First-principles data

MgCd2Se3 in C2/m by HSE06 hybrid DFT -> calculated widest gap near the Fermi level 0.829 eV, calculated gap between filled and empty levels 0.829 eV
MgY2Rh in P4/mmm, Ca substituting for Mg, 1 in 8 by HSEsol -> density of states within about 0.4 eV of the Fermi level 0.585 states/eV per atom
Mg2Sc2MnS6 in C2/m, (110) surface, 15.7 Å film by HSE06 hybrid DFT -> electron affinity 3.61 eV
PtSnZrS$_6$ in Cm, 2D slab, 1L nanosheet by r2SCAN+rVV10 -> energy of formation -0.90 eV per atom